First-principles data

monoclinic YScGa4N6 (space group No. 8), +1.6% biaxial strain in the (100) plane
functional: LDA
hole effective mass (harmonic mean over directions): 1.335 m0

monoclinic ScCu2InO4 (space group No. 10), +1% biaxial strain in the (001) plane
functional: PBE
unit-cell parameter a: 5.804 angstrom
unit-cell parameter b: 3.336 angstrom
c-axis lattice parameter: 6.059 angstrom
calculated density: 5.230 g/cm3
mean nearest-neighbour (NN) spacing: 1.930 angstrom
shortest In–X distance (X in the first shell): 2.207 angstrom

monoclinic LaYRu4P4 (space group No. 12)
functional: PBEsol
DOS within ~0.2 eV of EF: 0.416 states/eV per atom

orthorhombic Ga2S3 (space group No. 44)
functional: GW (G₀W₀@PBE)
theoretical direct gap Eg,dir: 2.997 eV
measured: Ga2S3 (Cc): band gap = 3.2 eV

rhombohedral ordered PbS0.5Se0.5 (space group No. 166), +4.5% biaxial strain in the (0001) plane, other dimensions held
functional: PET-MAD-S 1.6 (machine-learned potential)
lowest zone-center optical phonon frequency (negative if imaginary): -58.67 cm⁻¹

trigonal ordered In0.75Ga0.25Te0.5Se0.5 (space group No. 156)
functional: PBE+D3(BJ)
Hill shear modulus: 14.80 GPa
Hill-averaged Young's modulus: 37.27 GPa
c11: 60.98 GPa
c12: 19.19 GPa
c13: 12.50 GPa

monoclinic PtNi5 (space group No. 10)
functional: PBE
DOS within ~0.2 eV of EF: 1.668 states/eV per atom
DOS spin polarization near EF: -74.63 %
maximum site-projected spin moment: 0.716 Bohr magnetons

orthorhombic ordered Si0.5Ge0.25Sn0.25 (space group No. 25)
functional: LDA
first-shell Si bond distance (max.): 2.543 angstrom

monoclinic LaYSc2O6 (space group No. 8)
functional: LDA
hole effective mass (harmonic mean over directions): 1.749 m0

orthorhombic ordered Sn0.25Ge0.25Si0.5O2 (space group No. 71), at 9 GPa
functional: PBEsol
remark: without LO-TO splitting
highest Γ-point phonon frequency: 923 cm⁻¹

monoclinic ordered GeS0.25Se0.25Te0.5 (space group No. 6)
functional: rev-vdW-DF2
V/N: 25.5 Å3/atom

Nb4Al3C6 (space group P63/mmc), on the lattice of Zr4Al3C6
functional: r2SCAN
mean nearest-neighbour (NN) spacing: 2.164 angstrom
mean bond length between the Nb site and its 6 nearest neighbours: 2.361 angstrom

monoclinic LiGaSe2 (space group No. 8)
functional: PBE
relative energy E_rel (reference: I-42d ordering): 102.8 meV/atom

NbP (space group I41md), +0.8% biaxial strain in the (001) plane
functional: PBE
strain energy per atom: 2.237 meV/atom
average in-plane normal stress (+ tensile, − compressive): 2.850 GPa

L11 NiCu
functional: revPBE
V/N: 11.6 Å3/atom

orthorhombic ordered Sn0.5Si0.25Ge0.25O2 (space group No. 47)
functional: PBEsol
first-shell Sn bond distance (max.): 2.056 angstrom